Computed values

At the MACE-MPA-0 (machine-learned potential) level, TlSr2AsCl2 in P-6m2 (remark: without LO-TO splitting) shows a highest phonon wavenumber at q = 0 (without LO–TO splitting) of 188 cm-1.

According to PBE+U, Co2InAlO5 in P6_3/mmc has a cell volume per atom of 11.8 Å³/atom.

At the GGA-PBE level, Cs2AuTlI6 in P4/mmm (at 4 GPa) (remark: doubtful) shows a DOS near EF (about ±0.2 eV) of 0.204 states/eV per atom.

At the DFT-LDA level, W2Sn2S3Se5 in P3m1 shows a DOS near EF (about ±0.4 eV) of 0.302 states/eV per atom.

According to WC, Mn4Ga3Al in Pmmm (on the lattice of Ti4Ga3Al) has a DOS near EF (about ±0.2 eV) of 0.570 states/eV per atom, a spin polarization near the Fermi level of -37.84 % and a highest spin moment of any atom of 2.803 μ_B.

According to GFN1-xTB (tight binding), SnSiGe2 in P-4m2 (+2.4% uniaxial strain along [001]) has a cell volume per atom of 25.6 Å³/atom.

According to PBE+D3, K5NBr2 in P4/mmm (pressurized to 1 GPa) (remark: doubtful) has a DOS near EF (about ±0.2 eV) of 0.159 states/eV per atom.

According to DFT-LDA, GeSi5N8 in I-4 ((100) in-plane biaxial strain of +4.5%) has a conduction-band effective mass of 0.69 m0.

At the LAK level, NaAgSc2Te2Se2 in P4/mmm (+3.6% shear deformation between [110] and [001]) shows a DOS near EF (about ±0.2 eV) of 0.222 states/eV per atom, a strain-induced change in total energy of 2.688 meV/atom and a stress in shear of 0.926 GPa.

At the GGA-PBE level, FeNiO2 in P2/m shows a magnetic moment per atom of 0.00 Bohr magnetons per atom.

At the HSE level, a sheet of In3GaTe4 (+3% in-plane biaxial strain) shows an ionization energy of 5.71 eV.

At the GGA-PBEsol level, AuAg in Pm shows a cell volume per atom of 16.8 Å³/atom.

At the r²SCAN level, a sheet of FeSe (remark: doubtful) shows a work function of 4.48 eV.

According to GGA-PBEsol, Cu2TlTe2 in I4/mmm ((001) in-plane biaxial strain of +1%) has a DOS near EF (about ±0.2 eV) of 0.360 states/eV per atom.

At the GGA-PBEsol level, K2LuCuI6 in Fm-3m shows a calculated direct gap Eg,dir of 1.731 eV.

At the GGA-PBEsol level, RbYF4 in R-3m shows a heat of formation of -3.71 eV/atom.